Computed values

Formula & Space group & System & Method & N(E) within ~0.2 eV of E$_{F}$ [states/eV per atom] & Average electron speed at the Fermi level [10⁵ m/s] \\
\hline
RuNiBi2 & P-3m1 & - & DFT-r2SCAN & 0.655 & 5.381 \\
MgBi & P-6m2 & +2% equibiaxial strain in (0001) & DFT-PBE & 0.528 & 9.737 \\